Simulation summary

* the aqueous cleavage of the Si-N bond of Si(SiH3)2(NH2)-NHSiH3 (a cluster model of silicon-rich nitride) by HF2⁻, 3 further explicit waters, etchant at 1 mol/L, an alternative to the lowest path found, associative path: LC-ωPBE-D3(BJ)/SMD//B3LYP-D4 (remark: this method missed its lab check; ωB97M-V's Si-N barriers are far below those from measured etch rates) Gibbs energy barrier at 25 °C (largest rise from the reactants or any minimum reached first) 60.3 kJ/mol
* Si–O bond cleavage in SiF$_3$-OTi(OH)$_3$ (titanium silicate cluster model) by HF with H$_3$O⁺ in aqueous solution, with 3 extra water molecules treated explicitly, 1 mol L⁻¹ preassembled etchant, via an associative pathway: ωB97M-V/C-PCM//B3LYP-D4 (remark: this method missed its lab check; the metal has fewer neighbors than in many solids, so may react far more easily than its film; the metal may hold too few waters; forms with a further bridge, which can be much lower, were left out) Gibbs energy barrier at 25 °C (largest rise from the reactants or any minimum reached first, even off the path) 37.7 kJ/mol, log10 of the Eyring rate per bond in s⁻¹ (25 °C, 1 mol/L of preassociated etchant) 6.2
* Si-H bond oxidation by H$_2$O$_2$ in water (SiGe cluster model SiH(GeH$_3$)(OH)-H), with 3 extra water molecules treated explicitly, 1 mol L⁻¹ etchant, oxidation via a multistep mechanism: r2SCAN-D4/SMD//B3LYP-D4 (remark: this method missed its lab check) Gibbs energy barrier at 25 °C (largest rise from the reactants or any minimum reached first) 70.0 kJ/mol, log10 of the Eyring rate per bond in s⁻¹ (25 °C, 1 mol/L of etchant) 0.5
* Si–N bond cleavage in the silicon nitride cluster model Si(NHSiH$_3$)$_2$(NH$_2$)-NH$_2$ by HF with HCl in aqueous solution, 3 additional explicit water molecules, 1 M preassociated etchant, alternative associative pathway, not the lowest path found: LC-ωPBE-D3(BJ)/SMD//B3LYP-D4 (remark: this method missed its lab check; ωB97M-V's Si-N barriers are far below those from measured etch rates) Gibbs energy barrier at 25 °C (largest rise from the reactants or any minimum reached first) 43.6 kJ/mol
* aqueous reaction of H$_3$PO$_4$ with Si(NH$_2$)$_3$–NH$_2$ (a molecular model of silicon nitride) to cleave the Si–N linkage, associative path, 1 extra explicit water, 1 M etchant: ωB97M-V/SMD//B3LYP-D4 (remark: this method missed its lab check; ωB97M-V's Si-N barriers are far below those from measured etch rates) Gibbs energy barrier at 25 °C (largest rise from the reactants or any minimum reached first) 37.6 kJ/mol, log10 of the Eyring rate per bond in s⁻¹ (25 °C, 1 mol/L of etchant) 6.2
* OH⁻-mediated Si–O bond scission in the SiO$_2$ model cluster Si(OH)$_3$-OSi(OH)$_2$F in water, plus 3 explicit H2O, etchant conc. 1 M, proceeding associatively: PBE0-D3(BJ)/SMD//B3LYP-D4 (remark: this method missed its lab check) Gibbs energy barrier at 25 °C (largest rise from the reactants or any minimum reached first) 67.8 kJ/mol, log10 of the Eyring rate per bond in s⁻¹ (25 °C, 1 mol/L of etchant) 0.9
* the aqueous cleavage of the Ga-As bond of Ga(OH)2(H2O)-AsH2 (a cluster model of GaAs) by HCl, 3 further explicit waters, etchant at 1 mol/L, its parts already together, an alternative to the lowest path found, direct path with no adduct: PBE0-D3(BJ)/SMD//B3LYP-D4 (remark: this method missed its lab check; the metal has fewer neighbors than in many solids, so may react far more easily than its film; the metal may hold too few waters; ωB97M-V's barriers on metals are below measured ones) Gibbs energy barrier at 25 °C (largest rise from the reactants or any minimum reached first) 80.7 kJ/mol
* HF$_2$⁻-mediated Si–O bond scission in the SiO$_2$ model cluster Si(OH)$_3$-OSi(OSiH$_3$)$_3$ in water, plus 3 explicit H2O, etchant conc. 1 M, proceeding associatively: r2SCAN-D4/SMD//B3LYP-D4 (remark: this method missed its lab check) Gibbs energy barrier at 25 °C (largest rise from the reactants or any minimum reached first) 39.6 kJ/mol, log10 of the Eyring rate per bond in s⁻¹ (25 °C, 1 mol/L of etchant) 5.8
* the aqueous cleavage of the Si-Ge bond of Si(SiH3)2(OH)-GeH3 (a cluster model of SiGe) by OH⁻, 3 further explicit waters, etchant at 1 mol/L, associative path: r2SCAN-D4/SMD//B3LYP-D4 (remark: this method missed its lab check; ωB97M-V's barriers for Ge and SiGe are far above those from measured etch rates) Gibbs energy barrier at 25 °C (largest rise from the reactants or any minimum reached first) 52.1 kJ/mol, log10 of the Eyring rate per bond in s⁻¹ (25 °C, 1 mol/L of etchant) 3.7
* the aqueous cleavage of the Si-O bond of Si(OH)2F-OSiH3 (a cluster model of SiO2) by water, no further explicit waters, etchant at 1 mol/L, associative path: LC-ωPBE-D3(BJ)/SMD//B3LYP-D4 (remark: this method missed its lab check) Gibbs energy barrier at 25 °C (largest rise from the reactants or any minimum reached first) 124.3 kJ/mol, log10 of the Eyring rate per bond in s⁻¹ (25 °C, in pure water) -9.0
* reaction of H3O⁺(aq) with the Al2O3 model cluster AlCl2(H2O)-OAl(OH)2(H2O) that hydrolyzes the Al–O bond, 3 further explicit waters, etchant at 1 mol/L, hydrolysis: ωB97M-V/SMD//B3LYP-D4 (remark: this method missed its lab check; the metal has fewer neighbors than in many solids, so may react far more easily than its film; the metal may hold too few waters; ωB97M-V's barriers on metals are below measured ones; forms with a further bridge, which can be much lower, were left out) Gibbs energy barrier at 25 °C (largest rise from the reactants or any minimum reached first) 31.9 kJ/mol, log10 of the Eyring rate per bond in s⁻¹ (25 °C, 1 mol/L of etchant) 7.2
* water-induced splitting of the Si–N linkage of Si(NH$_2$)$_2$(OH)-NHSiH$_3$ (a molecular model of silicon nitride) in aqueous media, associative path, 1 extra explicit water, pure water: DLPNO-CCSD(T)/CBS//B3LYP-D4 plus ωB97M-V/SMD solvation (remark: this method missed its lab check; ωB97M-V's Si-N barriers are far below those from measured etch rates) Gibbs energy barrier at 25 °C (largest rise from the reactants or any minimum reached first) 82.9 kJ/mol, log10 of the Eyring rate per bond in s⁻¹ (25 °C, in pure water) -1.7